First-principles data

Compound, Symmetry, System, Theory, Remark, Square-wire resistivity at 295 K and 5 nm linewidth [micro-ohm cm], Square-wire resistivity at 295 K and 10 nm linewidth [micro-ohm cm], Square-wire resistivity at 295 K and 20 nm linewidth [micro-ohm cm]
ScCu2Si2, No. 139, "(001)-oriented single crystal, current in the (001) plane at 90° to [100], completely diffuse boundary scattering at the surfaces", r2SCAN + a Boltzmann size-effect model, not checked against measurements; its bulk resistivity comes from a calculation that missed its lab check, 47.7, 28.5, 18.6
2H Cu3Al martensite, -, "top surface (101), transport within that plane at right angles to [010], monocrystalline, completely diffuse boundary scattering, cell chosen with a < b", r2SCAN + a Boltzmann size-effect model, not checked against measurements; its bulk resistivity comes from a calculation that missed its lab check, 19.7, 12.0, 8.10
D019 Al3Y, No. 194, "(10-10) single crystal, transport along [0001], fully diffuse surface scattering (p = 0)", r2SCAN + a Boltzmann size-effect model, not checked against measurements; its bulk resistivity comes from a calculation that missed its lab check, 19.0, 14.5, 12.0
CrB-type ScSi, No. 63, "(110) single crystal, transport along [001], fully diffuse surface scattering (p = 0)", r2SCAN + a Boltzmann size-effect model, not checked against measurements; its bulk resistivity comes from a calculation that missed its lab check, 16.4, 12.6, 10.6